Simulation summary

compound & symmetry & system & functional & remark & result & measured \\
\hline
Nb$_2$SC MAX phase & P6$_3$/mmc, #194 & (11$\bar{2}$0) surface, film thickness 4.9 Å & AM05 & - & calculated E$_g$ 0.0 eV & bulk Nb2SC (P63/mmc): band gap 0 eV (a metal, no gap) \\
Y$_4$ScP$_5$ & I4/m, #87 & neutral Y$_\text{i}$, 30-atom supercell, referenced to the pure elements & vdW-DF2 & doubtful: it includes the strain energy of another functional's geometry & energy of formation 3.6 eV & - \\
NaMgAsO$_4$ & I$\bar{4}$, #82 & - & HSE06 & - & calculated widest band gap in the vicinity of the Fermi level 5.839 eV; calculated energy gap between occupied and unoccupied states 5.839 eV & - \\
Au$_3$In & Pm$\bar{3}$m, #221 & neutral Au$_\text{i}$, supercell size: 32 atoms & HSE06 & - & density of electronic states g(E) within roughly 0.4 eV on either side of the Fermi level 0.255 states/eV per atom & - \\
2H-YCuO2 & P63/mmc & Co substituting for Cu, 1 in 8 & DD-r²SCANH & - & calculated widest band gap in the vicinity of the Fermi level 3.476 eV; calculated energy gap between occupied and unoccupied states 3.476 eV; total spin magnetic moment of the cell 2 Bohr magnetons; highest spin moment of any atom 2.026 Bohr magnetons & undoped YCuO2 (phase not stated): optical gap 3.5 eV \\
KNaPdSe2 & Cmc21 & (110) surface, 3.6 Å film & HISS & - & E$_{vac}$ − E$_{CBM}$ 2.3 eV & - \\
Ba$_4$Ag$_2$O & P2$_1$/m, #11 & (100) surface, film thickness 14.6 Å & PBEsol & - & vacuum work function 2.2 eV & - \\
YIr3 & C2/m & (100) surface, 4.3 Å film & r²SCAN & - & density of electronic states g(E) within roughly 0.2 eV on either side of the Fermi level 1.045 states/eV per atom & - \\
rutile-type ruthenium(IV) oxide & - & As$_\text{Ru}$, 1/8 substitution & PET-MAD-S 1.6 (machine-learned potential) & - & ΔE$_{sub}$ 0.2 eV & - \\
monoclinic ruthenium tetraphosphide & - & (010) surface, film thickness 4.7 Å & LDA & - & calculated E$_g$^dir 0.311 eV & bulk RuP4 (r, CdP4 type, P21/c): band gap 0.38 eV (powder, 300 to 500 K, thermal gap, twice the resistivity activation energy, resistivity vs temperature) \\
Zr$_{12}$In$_3$Ga & P4/mmm, #123 & neutral Zr$_\text{In}$ (site 1 of 2), 32-atom supercell, referenced to the pure elements & HSE06 & doubtful: it includes the strain energy of another functional's geometry & energy of formation 1.7 eV & - \\
D011 nickel trialuminide & - & (001) surface, film thickness 7.2 Å & BEEF-vdW & - & density of electronic states g(E) within roughly 0.2 eV on either side of the Fermi level 0.340 states/eV per atom & - \\
Hf$_2$Al & I4/mcm, #140 & Si$_\text{Al}$, dopant: Si, 25% & mBEEF & - & density of electronic states g(E) within roughly 0.4 eV on either side of the Fermi level 0.901 states/eV per atom & - \\
Mg$_2$Al$_2$Se$_3$Te$_2$ & P$\bar{3}$m1, #164 & neutral Mg$_\text{Al}$, 63-atom supercell, referenced to the pure elements & PET-OMat-S (machine-learned potential) & doubtful: it includes the strain energy of another functional's geometry & energy of formation -0.2 eV & - \\
γ-gallium(II) selenide & R3m, #160 & Cr$_\text{Ga}$ (site 1 of 2), 1/14 substitution & mBEEF & doubtful: it includes the strain energy of another functional's geometry & ΔE$_{sub}$ 1.6 eV & - \\
CaLa$_2$CSn & P2/m, #10 & In$_\text{Sn}$, 1/6 substitution & r²SCAN+SOC & - & density of electronic states g(E) within roughly 0.4 eV on either side of the Fermi level 0.449 states/eV per atom & - \\